Relaxed structures from a DFT study of these cases:
- a 2-atom In cluster on TiN(111), with a full layer of NH in the places of the next N
- a single In adatom on TiN(111), with a full layer of NH in the places of the next N
- a 3-atom In cluster on TiN(111), with a full layer of NH in the places of the next N
- a 4-atom In cluster on TiN(111), with a full layer of NH in the places of the next N

They can include metastable forms and reference structures, such as a clean host or a free molecule. Learned potentials proposed many of the starting structures, and made any amorphous part.

A slab (H12In3N48O12Ti48), relaxed in r2SCAN+rVV10 with the first 48 atoms held:
123
Lattice="10.3475 0 0 -5.1737 8.9612 0 0 0 28.9" pbc="T T F"
O 1.725 0 2
O 6.898 0 2
O -0.862 1.494 2
O 4.311 1.494 2
O 1.725 2.987 2
O 6.898 2.987 2
O -0.862 4.481 2
O 4.311 4.481 2
O -3.449 5.974 2
O 1.725 5.974 2
O -0.862 7.468 2
O 4.311 7.468 2
Ti 3.449 0 2.95
Ti 8.623 0 2.95
Ti 0.862 1.494 2.95
Ti 6.036 1.494 2.95
Ti -1.725 2.987 2.95
Ti 3.449 2.987 2.95
Ti 0.862 4.481 2.95
Ti 6.036 4.481 2.95
Ti -1.725 5.974 2.95
Ti 3.449 5.974 2.95
Ti -4.312 7.468 2.95
Ti 0.862 7.468 2.95
N 0 0 4.17
N 5.174 0 4.17
N 2.587 1.494 4.17
N 7.761 1.494 4.17
N 0 2.987 4.17
N 5.174 2.987 4.17
N -2.587 4.481 4.17
N 2.587 4.481 4.17
N 0 5.974 4.17
N 5.174 5.974 4.17
N -2.587 7.468 4.17
N 2.587 7.468 4.17
Ti 1.725 0 5.389
Ti 6.898 0 5.389
Ti -0.862 1.494 5.389
Ti 4.311 1.494 5.389
Ti 1.725 2.987 5.389
Ti 6.898 2.987 5.389
Ti -0.862 4.481 5.389
Ti 4.311 4.481 5.389
Ti -3.449 5.974 5.389
Ti 1.725 5.974 5.389
Ti -0.862 7.468 5.389
Ti 4.311 7.468 5.389
N 3.447 0 6.606
N 8.621 0.004 6.609
N 0.865 1.492 6.611
N 6.036 1.497 6.614
N -1.72 2.989 6.612
N 3.453 2.985 6.617
N 0.869 4.478 6.61
N 6.036 4.482 6.618
N -1.728 5.973 6.609
N 3.448 5.972 6.614
N 0.862 7.469 6.602
N 6.031 7.467 6.61
Ti 10.343 0.005 7.837
Ti 2.585 1.481 7.846
Ti 7.764 1.508 7.848
Ti 0.013 2.984 7.844
Ti -2.579 4.478 7.846
Ti 0.002 5.975 7.813
Ti -2.595 7.47 7.826
Ti 2.575 7.474 7.825
Ti -0.006 8.951 7.824
Ti 5.182 2.998 7.867
Ti 2.601 4.473 7.856
Ti 5.161 5.973 7.853
N 6.895 0.005 9.038
N 4.306 1.498 9.045
N -0.86 4.47 9.043
N 1.738 5.982 9.043
N -0.862 7.465 9.038
N 4.309 7.47 9.043
N 1.719 0.009 9.056
N -0.854 1.506 9.058
N 1.722 2.977 9.054
N 6.904 2.99 9.071
N 4.316 4.484 9.086
N 6.891 5.954 9.052
Ti 6.033 1.464 10.224
Ti 0.847 4.502 10.2
Ti -1.696 5.998 10.219
Ti -4.269 7.485 10.217
Ti 3.465 8.945 10.209
Ti 0.871 1.501 10.291
Ti 3.411 2.998 10.263
Ti 8.627 2.974 10.283
Ti 6.042 4.463 10.304
Ti 3.461 6.007 10.295
Ti 0.874 7.472 10.267
Ti -1.717 8.957 10.257
N 5.167 0.01 11.365
N 2.597 1.493 11.426
N 7.722 1.504 11.428
N 0.001 3.011 11.438
N 2.597 4.503 11.419
N 0.006 5.968 11.351
N 5.185 5.964 11.444
N -2.582 7.449 11.352
N 2.591 7.495 11.373
N 5.161 8.945 11.42
N 5.137 2.976 11.466
N 7.762 4.468 11.455
H 7.868 0.797 12.151
H 5.066 2.251 12.18
H -0.18 3.604 12.248
H 1.949 4.541 12.206
H -2.373 5.166 12.174
H 5.632 6.428 12.236
H 3.041 1.407 12.341
H 4.871 8.433 12.252
H 0 6.054 12.365
H 2.554 7.432 12.388
H -2.528 7.546 12.363
H 0.041 8.87 12.377
In 4.258 4.528 13.108
In 0.726 1.502 13.199
In 7.355 2.992 13.202

A slab (H12In3N48O12Ti48, net moment 0.5 μB), relaxed in r2SCAN+rVV10 with the first 48 atoms held:
123
Lattice="10.3475 0 0 -5.1737 8.9612 0 0 0 28.9" pbc="T T F"
O 1.725 0 2
O 6.898 0 2
O -0.862 1.494 2
O 4.311 1.494 2
O 1.725 2.987 2
O 6.898 2.987 2
O -0.862 4.481 2
O 4.311 4.481 2
O -3.449 5.974 2
O 1.725 5.974 2
O -0.862 7.468 2
O 4.311 7.468 2
Ti 3.449 0 2.95
Ti 8.623 0 2.95
Ti 0.862 1.494 2.95
Ti 6.036 1.494 2.95
Ti -1.725 2.987 2.95
Ti 3.449 2.987 2.95
Ti 0.862 4.481 2.95
Ti 6.036 4.481 2.95
Ti -1.725 5.974 2.95
Ti 3.449 5.974 2.95
Ti -4.312 7.468 2.95
Ti 0.862 7.468 2.95
N 0 0 4.17
N 5.174 0 4.17
N 2.587 1.494 4.17
N 7.761 1.494 4.17
N 0 2.987 4.17
N 5.174 2.987 4.17
N -2.587 4.481 4.17
N 2.587 4.481 4.17
N 0 5.974 4.17
N 5.174 5.974 4.17
N -2.587 7.468 4.17
N 2.587 7.468 4.17
Ti 1.725 0 5.389
Ti 6.898 0 5.389
Ti -0.862 1.494 5.389
Ti 4.311 1.494 5.389
Ti 1.725 2.987 5.389
Ti 6.898 2.987 5.389
Ti -0.862 4.481 5.389
Ti 4.311 4.481 5.389
Ti -3.449 5.974 5.389
Ti 1.725 5.974 5.389
Ti -0.862 7.468 5.389
Ti 4.311 7.468 5.389
N 8.622 0.004 6.614
N 0.867 1.494 6.606
N 6.033 1.494 6.618
N 3.453 2.99 6.609
N 8.622 2.984 6.614
N 0.863 4.479 6.605
N 6.033 4.483 6.611
N -1.727 5.968 6.608
N 3.446 5.981 6.608
N -4.311 7.47 6.605
N 0.859 7.465 6.611
N -1.72 8.959 6.609
Ti 0.015 0.005 7.831
Ti 2.598 1.494 7.823
Ti 0.014 2.983 7.831
Ti 2.586 4.489 7.825
Ti 7.749 4.467 7.843
Ti -0.007 5.959 7.832
Ti 5.166 5.99 7.832
Ti -2.588 7.46 7.825
Ti 2.575 7.481 7.843
Ti 7.749 1.494 7.863
Ti 5.178 3.002 7.855
Ti 0.004 8.947 7.855
N 1.729 0.002 9.047
N 9.484 1.494 9.046
N 1.729 2.985 9.047
N -0.865 4.479 9.043
N 4.313 4.487 9.048
N 1.714 5.976 9.049
N 6.888 5.973 9.049
N -0.86 7.462 9.048
N 4.309 7.47 9.043
N 4.336 1.494 9.058
N 6.891 2.992 9.077
N 1.718 8.957 9.077
Ti 3.408 0.003 10.23
Ti -1.705 3.019 10.232
Ti 3.408 2.985 10.23
Ti 3.46 5.933 10.228
Ti -1.714 6.016 10.228
Ti 3.468 8.93 10.232
Ti 0.847 1.494 10.284
Ti 6.03 1.494 10.274
Ti 0.855 4.481 10.28
Ti 6.02 4.509 10.285
Ti 0.846 7.439 10.285
Ti 6.028 7.468 10.281
N 10.337 0.006 11.367
N 2.599 1.494 11.357
N -0.01 2.982 11.367
N 2.588 4.476 11.354
N -0.019 5.961 11.371
N 5.154 5.988 11.371
N -2.586 7.472 11.354
N 5.199 0 11.46
N 7.796 1.494 11.487
N 5.199 2.987 11.46
N 7.752 4.463 11.451
N 2.579 7.485 11.451
H 8.622 1.494 12.096
H 4.486 0.081 12.188
H 4.486 2.907 12.189
H -2.156 5.043 12.17
H 3.019 6.907 12.17
H 2.475 1.494 12.366
H -0.005 3.02 12.385
H 2.556 4.457 12.369
H 0.014 5.966 12.386
H 5.188 5.983 12.387
H -2.618 7.491 12.369
H 5.168 8.93 12.386
In 6.843 3.12 13.03
In 1.669 8.828 13.03
In 8.17 1.493 15.243

A slab (H12In3N48O12Ti48, net moment 0.6 μB), relaxed in r2SCAN+rVV10 with the first 48 atoms held:
123
Lattice="10.3475 0 0 -5.1737 8.9612 0 0 0 28.9" pbc="T T F"
O 1.725 0 2
O 6.898 0 2
O -0.862 1.494 2
O 4.311 1.494 2
O 1.725 2.987 2
O 6.898 2.987 2
O -0.862 4.481 2
O 4.311 4.481 2
O -3.449 5.974 2
O 1.725 5.974 2
O -0.862 7.468 2
O 4.311 7.468 2
Ti 3.449 0 2.95
Ti 8.623 0 2.95
Ti 0.862 1.494 2.95
Ti 6.036 1.494 2.95
Ti -1.725 2.987 2.95
Ti 3.449 2.987 2.95
Ti 0.862 4.481 2.95
Ti 6.036 4.481 2.95
Ti -1.725 5.974 2.95
Ti 3.449 5.974 2.95
Ti -4.312 7.468 2.95
Ti 0.862 7.468 2.95
N 0 0 4.17
N 5.174 0 4.17
N 2.587 1.494 4.17
N 7.761 1.494 4.17
N 0 2.987 4.17
N 5.174 2.987 4.17
N -2.587 4.481 4.17
N 2.587 4.481 4.17
N 0 5.974 4.17
N 5.174 5.974 4.17
N -2.587 7.468 4.17
N 2.587 7.468 4.17
Ti 1.725 0 5.389
Ti 6.898 0 5.389
Ti -0.862 1.494 5.389
Ti 4.311 1.494 5.389
Ti 1.725 2.987 5.389
Ti 6.898 2.987 5.389
Ti -0.862 4.481 5.389
Ti 4.311 4.481 5.389
Ti -3.449 5.974 5.389
Ti 1.725 5.974 5.389
Ti -0.862 7.468 5.389
Ti 4.311 7.468 5.389
N 3.454 0 6.607
N 8.62 0 6.619
N 0.862 1.49 6.615
N 6.04 1.496 6.609
N 3.449 2.985 6.606
N 8.62 2.99 6.611
N 0.86 4.474 6.608
N 6.033 4.487 6.608
N -1.725 5.977 6.606
N 3.446 5.972 6.611
N -4.312 7.471 6.615
N 0.867 7.465 6.609
Ti 5.187 0 7.822
Ti 2.601 1.488 7.833
Ti -0.012 2.975 7.843
Ti 5.173 2.995 7.824
Ti -2.595 4.497 7.832
Ti 2.579 4.464 7.832
Ti -0.001 5.967 7.824
Ti 5.161 5.987 7.843
Ti -2.573 7.473 7.833
Ti 10.337 0 7.866
Ti 7.766 1.509 7.854
Ti 2.592 7.453 7.854
N 1.723 0 9.05
N 4.316 1.491 9.047
N 1.721 2.984 9.044
N 6.9 2.994 9.048
N -0.873 4.479 9.049
N 4.301 4.483 9.049
N 1.726 5.967 9.048
N 6.895 5.978 9.044
N -0.858 7.47 9.047
N 6.923 0 9.057
N 9.479 1.498 9.078
N 4.305 7.463 9.078
Ti 0.881 1.527 10.237
Ti 5.995 1.492 10.231
Ti 6.047 4.44 10.229
Ti 0.873 4.521 10.229
Ti -4.292 7.434 10.237
Ti 0.821 7.47 10.231
Ti 3.433 0 10.286
Ti 8.613 0 10.272
Ti 3.443 2.99 10.277
Ti 8.606 3.014 10.285
Ti 3.432 5.948 10.285
Ti -1.731 5.972 10.277
N 5.185 0 11.357
N 2.579 1.489 11.366
N 5.174 2.983 11.353
N 2.568 4.467 11.37
N 7.742 4.494 11.37
N 0 5.978 11.353
N -2.595 7.473 11.366
N 0.032 0 11.495
N 7.782 1.492 11.452
N -0.01 2.97 11.453
N 5.164 5.992 11.453
N 2.609 7.469 11.452
H 0.863 0 12.094
H 7.082 1.414 12.192
H 0.418 3.555 12.174
H 5.591 5.405 12.174
H 1.908 7.548 12.192
H 5.073 0 12.367
H 2.601 1.546 12.382
H 5.146 2.962 12.369
H -2.57 4.484 12.386
H 2.603 4.477 12.386
H -0.028 6 12.369
H -2.572 7.415 12.382
In -0.918 1.624 13.036
In 4.256 7.338 13.036
In 10.296 0 15.484

A slab (H12In3N48O12Ti48), relaxed in RPBE with the first 48 atoms held:
123
Lattice="10.3475 0 0 -5.1737 8.9612 0 0 0 28.9" pbc="T T F"
O 1.725 0 2
O 6.898 0 2
O -0.862 1.494 2
O 4.311 1.494 2
O 1.725 2.987 2
O 6.898 2.987 2
O -0.862 4.481 2
O 4.311 4.481 2
O -3.449 5.974 2
O 1.725 5.974 2
O -0.862 7.468 2
O 4.311 7.468 2
Ti 3.449 0 2.95
Ti 8.623 0 2.95
Ti 0.862 1.494 2.95
Ti 6.036 1.494 2.95
Ti -1.725 2.987 2.95
Ti 3.449 2.987 2.95
Ti 0.862 4.481 2.95
Ti 6.036 4.481 2.95
Ti -1.725 5.974 2.95
Ti 3.449 5.974 2.95
Ti -4.312 7.468 2.95
Ti 0.862 7.468 2.95
N 0 0 4.17
N 5.174 0 4.17
N 2.587 1.494 4.17
N 7.761 1.494 4.17
N 0 2.987 4.17
N 5.174 2.987 4.17
N -2.587 4.481 4.17
N 2.587 4.481 4.17
N 0 5.974 4.17
N 5.174 5.974 4.17
N -2.587 7.468 4.17
N 2.587 7.468 4.17
Ti 1.725 0 5.389
Ti 6.898 0 5.389
Ti -0.862 1.494 5.389
Ti 4.311 1.494 5.389
Ti 1.725 2.987 5.389
Ti 6.898 2.987 5.389
Ti -0.862 4.481 5.389
Ti 4.311 4.481 5.389
Ti -3.449 5.974 5.389
Ti 1.725 5.974 5.389
Ti -0.862 7.468 5.389
Ti 4.311 7.468 5.389
N 8.627 -0.001 6.639
N 0.86 1.499 6.645
N 6.035 1.486 6.639
N -1.726 2.989 6.642
N 3.447 2.983 6.637
N 0.859 4.486 6.645
N 6.04 4.478 6.639
N 3.452 5.974 6.634
N -4.306 7.469 6.648
N 0.861 7.465 6.646
N 3.448 0 6.651
N -1.728 5.979 6.654
Ti 0.01 0.005 7.895
Ti 2.574 1.498 7.902
Ti 7.758 1.486 7.877
Ti -0.016 3.009 7.902
Ti 5.173 2.977 7.861
Ti 2.6 4.482 7.872
Ti 7.761 4.471 7.905
Ti -0.012 5.979 7.921
Ti 5.173 5.962 7.876
Ti -2.588 7.489 7.938
Ti 2.603 7.462 7.878
Ti 0.005 8.951 7.907
N 6.9 0.002 9.111
N -0.859 1.504 9.123
N 4.293 1.47 9.128
N 1.712 2.985 9.113
N 6.907 2.985 9.117
N -0.866 4.478 9.147
N 4.311 4.48 9.104
N -3.429 5.98 9.131
N 1.722 5.985 9.115
N 4.316 7.468 9.113
N 1.724 0.005 9.156
N -0.865 7.469 9.164
Ti 8.578 0.013 10.309
Ti 6.045 1.546 10.309
Ti 3.461 3.016 10.3
Ti 0.889 4.452 10.314
Ti 5.996 4.492 10.298
Ti 5.993 7.459 10.345
Ti 0.862 1.468 10.351
Ti 8.625 2.973 10.406
Ti -1.683 5.947 10.385
Ti 3.432 5.989 10.356
Ti 0.874 7.509 10.367
Ti -1.738 8.951 10.428
N 7.747 1.483 11.485
N 5.162 2.991 11.464
N 2.587 4.482 11.474
N 5.182 5.965 11.482
N 2.597 7.476 11.483
N 5.166 0.003 11.571
N 2.569 1.489 11.577
N 0.003 3.03 11.565
N -2.579 4.481 11.58
N 0.035 6.005 11.591
N -2.588 7.437 11.622
N -5.159 8.953 11.554
H 0.753 5.63 12.224
H 5.471 0.654 12.304
H 3.013 2.046 12.317
H 0.54 2.599 12.326
H 7.005 4.537 12.268
H -3.031 6.809 12.299
H 4.475 8.881 12.289
H 7.706 1.444 12.507
H 5.171 3.057 12.484
H 2.676 4.457 12.493
H 5.042 5.957 12.495
H 2.589 7.476 12.505
In 1.593 0.187 13.358
In -1.162 4.071 13.424
In -0.658 7.514 13.358

A slab (H12In3N48O12Ti48), relaxed in PBEsol with the first 48 atoms held:
123
Lattice="10.3475 0 0 -5.1737 8.9612 0 0 0 28.9" pbc="T T F"
O 1.725 0 2
O 6.898 0 2
O -0.862 1.494 2
O 4.311 1.494 2
O 1.725 2.987 2
O 6.898 2.987 2
O -0.862 4.481 2
O 4.311 4.481 2
O -3.449 5.974 2
O 1.725 5.974 2
O -0.862 7.468 2
O 4.311 7.468 2
Ti 3.449 0 2.95
Ti 8.623 0 2.95
Ti 0.862 1.494 2.95
Ti 6.036 1.494 2.95
Ti -1.725 2.987 2.95
Ti 3.449 2.987 2.95
Ti 0.862 4.481 2.95
Ti 6.036 4.481 2.95
Ti -1.725 5.974 2.95
Ti 3.449 5.974 2.95
Ti -4.312 7.468 2.95
Ti 0.862 7.468 2.95
N 0 0 4.17
N 5.174 0 4.17
N 2.587 1.494 4.17
N 7.761 1.494 4.17
N 0 2.987 4.17
N 5.174 2.987 4.17
N -2.587 4.481 4.17
N 2.587 4.481 4.17
N 0 5.974 4.17
N 5.174 5.974 4.17
N -2.587 7.468 4.17
N 2.587 7.468 4.17
Ti 1.725 0 5.389
Ti 6.898 0 5.389
Ti -0.862 1.494 5.389
Ti 4.311 1.494 5.389
Ti 1.725 2.987 5.389
Ti 6.898 2.987 5.389
Ti -0.862 4.481 5.389
Ti 4.311 4.481 5.389
Ti -3.449 5.974 5.389
Ti 1.725 5.974 5.389
Ti -0.862 7.468 5.389
Ti 4.311 7.468 5.389
N 3.448 0.001 6.603
N 0.859 1.499 6.599
N 6.034 1.488 6.594
N -1.727 2.989 6.597
N 3.447 2.985 6.594
N 0.86 4.486 6.6
N 6.04 4.479 6.595
N -1.727 5.978 6.607
N 3.453 5.974 6.592
N -4.307 7.468 6.602
N 0.862 7.465 6.601
N 3.453 8.96 6.594
Ti 0.008 0.004 7.816
Ti 2.573 1.498 7.823
Ti 7.757 1.485 7.803
Ti -0.015 3.007 7.824
Ti 5.172 2.979 7.793
Ti 2.598 4.485 7.804
Ti 7.762 4.472 7.829
Ti -0.009 5.977 7.843
Ti 5.175 5.964 7.807
Ti 2.602 7.462 7.807
Ti 0.002 8.953 7.825
Ti -2.587 7.489 7.854
N 1.724 0.005 9.044
N 6.898 0.004 9.006
N -0.862 1.501 9.012
N 4.295 1.473 9.022
N 1.716 2.985 9.007
N 6.901 2.986 9.01
N -0.864 4.477 9.04
N 4.311 4.483 9.008
N -3.425 5.981 9.028
N 1.723 5.98 9.016
N -0.866 7.471 9.047
N 4.313 7.468 9.011
Ti 8.579 0.012 10.179
Ti 0.864 1.475 10.203
Ti 6.047 1.544 10.182
Ti 3.462 3.018 10.171
Ti 8.621 2.973 10.248
Ti 0.888 4.442 10.191
Ti 5.998 4.495 10.176
Ti -1.687 5.953 10.231
Ti 3.434 5.988 10.231
Ti 0.873 7.512 10.205
Ti 5.99 7.465 10.202
Ti 3.445 -0.001 10.271
N 7.747 1.485 11.324
N 5.166 2.993 11.312
N 2.582 4.484 11.325
N 5.188 5.972 11.326
N 2.585 7.475 11.325
N 2.57 1.487 11.398
N -0.004 3.009 11.388
N -2.574 4.484 11.397
N 0.03 5.986 11.443
N -5.16 8.959 11.381
N -0.008 8.957 11.394
N -2.585 7.44 11.46
H 0.893 5.83 11.995
H 5.516 0.628 12.133
H 7.051 4.452 12.136
H -3.054 6.76 12.081
H 4.484 8.905 12.135
H 2.991 2.053 12.152
H 0.405 2.501 12.189
H 7.749 1.51 12.35
H 5.165 3.05 12.336
H 2.654 4.44 12.347
H 5.048 5.976 12.342
H 2.564 7.519 12.35
In 1.629 0.146 13.088
In -0.984 4.328 13.096
In -0.739 7.56 13.125

A slab (H12In3N48O12Ti48, net moment 0.5 μB), relaxed in RPBE with the first 48 atoms held:
123
Lattice="10.3475 0 0 -5.1737 8.9612 0 0 0 28.9" pbc="T T F"
O 1.725 0 2
O 6.898 0 2
O -0.862 1.494 2
O 4.311 1.494 2
O 1.725 2.987 2
O 6.898 2.987 2
O -0.862 4.481 2
O 4.311 4.481 2
O -3.449 5.974 2
O 1.725 5.974 2
O -0.862 7.468 2
O 4.311 7.468 2
Ti 3.449 0 2.95
Ti 8.623 0 2.95
Ti 0.862 1.494 2.95
Ti 6.036 1.494 2.95
Ti -1.725 2.987 2.95
Ti 3.449 2.987 2.95
Ti 0.862 4.481 2.95
Ti 6.036 4.481 2.95
Ti -1.725 5.974 2.95
Ti 3.449 5.974 2.95
Ti -4.312 7.468 2.95
Ti 0.862 7.468 2.95
N 0 0 4.17
N 5.174 0 4.17
N 2.587 1.494 4.17
N 7.761 1.494 4.17
N 0 2.987 4.17
N 5.174 2.987 4.17
N -2.587 4.481 4.17
N 2.587 4.481 4.17
N 0 5.974 4.17
N 5.174 5.974 4.17
N -2.587 7.468 4.17
N 2.587 7.468 4.17
Ti 1.725 0 5.389
Ti 6.898 0 5.389
Ti -0.862 1.494 5.389
Ti 4.311 1.494 5.389
Ti 1.725 2.987 5.389
Ti 6.898 2.987 5.389
Ti -0.862 4.481 5.389
Ti 4.311 4.481 5.389
Ti -3.449 5.974 5.389
Ti 1.725 5.974 5.389
Ti -0.862 7.468 5.389
Ti 4.311 7.468 5.389
N 3.454 0 6.639
N 0.861 1.489 6.648
N 6.042 1.496 6.641
N 3.449 2.985 6.637
N 8.621 2.989 6.643
N 0.86 4.474 6.64
N 6.033 4.488 6.64
N -1.725 5.977 6.637
N 3.447 5.973 6.644
N -4.313 7.472 6.648
N 0.868 7.465 6.641
N 8.622 0 6.652
Ti 5.187 0 7.873
Ti 10.336 0 7.926
Ti 2.601 1.489 7.887
Ti 7.767 1.508 7.911
Ti -0.012 2.974 7.9
Ti 5.174 2.995 7.875
Ti -2.594 4.497 7.886
Ti 2.579 4.464 7.886
Ti 0 5.967 7.875
Ti 5.162 5.988 7.9
Ti -2.573 7.473 7.887
Ti 2.593 7.453 7.911
N 1.719 0 9.125
N 6.927 0 9.134
N 4.316 1.491 9.115
N 1.72 2.983 9.117
N 6.902 2.993 9.121
N -0.872 4.476 9.121
N 4.302 4.485 9.121
N 1.728 5.969 9.121
N 6.893 5.978 9.117
N -0.858 7.47 9.115
N 9.479 1.496 9.158
N 4.305 7.465 9.158
Ti 0.879 1.53 10.339
Ti 5.992 1.49 10.317
Ti 6.048 4.436 10.317
Ti 0.874 4.525 10.316
Ti 6.053 7.432 10.339
Ti 0.818 7.472 10.317
Ti 3.431 0 10.37
Ti 8.618 0 10.389
Ti -1.738 3.009 10.388
Ti 3.442 2.992 10.361
Ti -1.731 5.97 10.36
Ti 3.436 5.953 10.388
N 5.182 0 11.472
N 2.585 1.49 11.483
N 5.172 2.981 11.468
N 2.568 4.467 11.486
N 7.742 4.495 11.486
N -0.001 5.981 11.467
N -2.589 7.471 11.483
N 0.035 0 11.636
N 7.78 1.495 11.584
N -0.009 2.973 11.587
N 5.165 5.989 11.587
N 2.606 7.467 11.584
H 0.884 0 12.215
H 7.055 1.421 12.308
H 0.43 3.581 12.289
H 5.604 5.38 12.289
H 1.881 7.541 12.308
H 5.069 0 12.487
H 2.626 1.554 12.502
H 5.14 2.958 12.488
H -2.572 4.495 12.507
H 2.602 4.467 12.507
H -0.034 6.003 12.488
H -2.548 7.407 12.502
In -0.933 1.652 13.233
In 4.241 7.31 13.233
In 9.713 0 15.933

A slab (H12In3N48O12Ti48, net moment 0.3 μB), relaxed in PBEsol with the first 48 atoms held:
123
Lattice="10.3475 0 0 -5.1737 8.9612 0 0 0 28.9" pbc="T T F"
O 1.725 0 2
O 6.898 0 2
O -0.862 1.494 2
O 4.311 1.494 2
O 1.725 2.987 2
O 6.898 2.987 2
O -0.862 4.481 2
O 4.311 4.481 2
O -3.449 5.974 2
O 1.725 5.974 2
O -0.862 7.468 2
O 4.311 7.468 2
Ti 3.449 0 2.95
Ti 8.623 0 2.95
Ti 0.862 1.494 2.95
Ti 6.036 1.494 2.95
Ti -1.725 2.987 2.95
Ti 3.449 2.987 2.95
Ti 0.862 4.481 2.95
Ti 6.036 4.481 2.95
Ti -1.725 5.974 2.95
Ti 3.449 5.974 2.95
Ti -4.312 7.468 2.95
Ti 0.862 7.468 2.95
N 0 0 4.17
N 5.174 0 4.17
N 2.587 1.494 4.17
N 7.761 1.494 4.17
N 0 2.987 4.17
N 5.174 2.987 4.17
N -2.587 4.481 4.17
N 2.587 4.481 4.17
N 0 5.974 4.17
N 5.174 5.974 4.17
N -2.587 7.468 4.17
N 2.587 7.468 4.17
Ti 1.725 0 5.389
Ti 6.898 0 5.389
Ti -0.862 1.494 5.389
Ti 4.311 1.494 5.389
Ti 1.725 2.987 5.389
Ti 6.898 2.987 5.389
Ti -0.862 4.481 5.389
Ti 4.311 4.481 5.389
Ti -3.449 5.974 5.389
Ti 1.725 5.974 5.389
Ti -0.862 7.468 5.389
Ti 4.311 7.468 5.389
N 3.453 0 6.594
N 8.62 0 6.606
N 0.862 1.49 6.602
N 6.041 1.496 6.596
N 3.449 2.985 6.593
N 8.62 2.99 6.598
N 0.86 4.475 6.595
N 6.033 4.487 6.595
N -1.725 5.976 6.593
N 3.447 5.972 6.598
N -4.312 7.471 6.602
N 0.867 7.466 6.596
Ti 5.185 0 7.802
Ti 10.337 0 7.843
Ti 2.6 1.489 7.812
Ti 7.766 1.508 7.833
Ti -0.012 2.977 7.822
Ti 5.172 2.994 7.803
Ti -2.593 4.495 7.811
Ti 2.58 4.466 7.811
Ti -0.001 5.968 7.803
Ti 5.162 5.985 7.822
Ti -2.574 7.472 7.812
Ti 2.592 7.454 7.833
N 1.723 0 9.015
N 6.923 0 9.025
N 4.314 1.492 9.014
N 9.479 1.499 9.044
N 1.722 2.987 9.011
N 6.9 2.993 9.015
N -0.872 4.479 9.016
N 4.302 4.482 9.016
N 1.726 5.969 9.015
N 6.895 5.974 9.011
N -0.859 7.47 9.014
N 4.306 7.463 9.044
Ti 3.433 0 10.236
Ti 8.617 0 10.231
Ti 0.883 1.528 10.189
Ti 5.992 1.491 10.184
Ti -1.74 3.014 10.24
Ti 3.442 2.989 10.229
Ti 6.047 4.437 10.184
Ti 0.873 4.524 10.184
Ti 3.434 5.948 10.24
Ti -1.732 5.972 10.229
Ti -4.291 7.433 10.189
Ti 0.819 7.471 10.184
N 5.186 0 11.316
N 2.576 1.487 11.325
N 5.174 2.982 11.312
N 2.567 4.469 11.328
N 7.74 4.493 11.328
N 0 5.98 11.312
N -2.598 7.474 11.325
N 7.785 1.492 11.413
N -0.009 2.969 11.413
N 5.165 5.993 11.413
N 2.611 7.47 11.413
N 0.04 0 11.453
H 0.912 0 12.016
H 7.053 1.407 12.139
H 0.442 3.572 12.122
H 5.615 5.389 12.122
H 1.879 7.555 12.139
H 5.055 0 12.332
H 2.597 1.554 12.349
H 5.14 2.959 12.336
H -0.033 6.003 12.336
H -2.577 7.407 12.349
H -2.562 4.475 12.352
H 2.612 4.487 12.352
In -0.919 1.617 12.959
In 4.255 7.345 12.959
In 10.146 0 15.422
